| compound | space group | system | method | remark | result |
|---|---|---|---|---|---|
| SnGeSi6 | P-42m, no. 111 | (001)-plane biaxial strain: +1.2% | HSE | - | calculated lowest direct band-gap energy E_dir 0.766 eV |
| RbBrF2 | R-3m | -1.5% biaxial strain in the (0001) plane | vdW-DF-cx | without LO-TO splitting | maximum zone-center phonon frequency (no LO-TO splitting) 453 cm^-1 |